Calculated properties

compound  case  functional  remark  change in the electron barrier on polarization switching (pointing away from the electrode minus toward it) [eV]
ferroelectric o-phase (Pca21) HfO$_{2}$ (111) layer between two grounded Ru (0001) contacts  6 cation planes thick, hcp Ru strained to fit the film, abrupt single-domain model, polarization counted from cubic fluorite, with 1/2 O added and 1/2 H added for each outermost cation at its top interface, at the bottom electrode  TASK on r2SCAN+rVV10 geometries  the same calculation in r2SCAN+rVV10 missed its lab check; includes any change in the interface's bonding  -0.21